Computed values

At the DFT-PBEsol level, orthorhombic Ni3Fe (100) (space group Pmmn) (6.0 Å film) shows a mean nearest-neighbor separation of 2.426 angstrom, a height difference between the highest and lowest nuclei in the film of 3.999 angstrom and a min. internuclear distance of 2.420 angstrom.

According to PBE+D3(BJ), a nanosheet of trigonal PTaC2 (space group P3m1) (1 layer) has a mean nearest-neighbor separation of 1.950 angstrom, a geometric thickness (center to center of the outermost atoms) of 9.315 angstrom and a cell parameter a of 3.134 angstrom.

At the DFT-PBE level, rhombohedral ordered AlP0.4As0.6 (11-20) (space group R3m) (6.0 Å film) shows a mean nearest-neighbor separation of 2.407 angstrom, a height difference between the highest and lowest nuclei in the film of 4.536 angstrom and a min. internuclear distance of 2.333 angstrom.

According to PBE+D3(BJ), a sheet of Mo2Se3Te (space group Cm) (2 layers) has a mean nearest-neighbor separation of 2.558 angstrom, a geometric thickness (center to center of the outermost atoms) of 10.09 angstrom and an average interlayer spacing of 6.532 angstrom.

At the DFT-PBE level, a slab model of the (010) surface of CoCuSi2 (about 12 Å thick (on the ordered crystal's own axes), with Li for the outermost Cu) shows a mean nearest-neighbor separation of 2.340 angstrom, a geometric thickness (center to center of the outermost atoms) of 11.05 angstrom and a nearest-neighbor distance between a substituted site and the rest of the film of 2.587 angstrom.

According to rev-vdW-DF2, a nanosheet of monoclinic ordered Sb2Se1.5Te1.5 (space group C2/m) (2 layers) has a mean nearest-neighbor separation of 2.909 angstrom, a geometric thickness (center to center of the outermost atoms) of 17.20 angstrom and an average interlayer spacing of 9.906 angstrom.

At the DFT-PBE level, trigonal Sn4C3Ge (11-20) (space group P3m1) (3.8 Å film) shows a mean nearest-neighbor separation of 2.142 angstrom, a height difference between the highest and lowest nuclei in the film of 3.518 angstrom and a min. internuclear distance of 2.068 angstrom.

According to DFT-PBEsol, trigonal YLuO3 (11-20) (space group P3m1) (7.2 Å film) has a mean nearest-neighbor separation of 2.122 angstrom, a height difference between the highest and lowest nuclei in the film of 5.689 angstrom and a min. internuclear distance of 2.046 angstrom.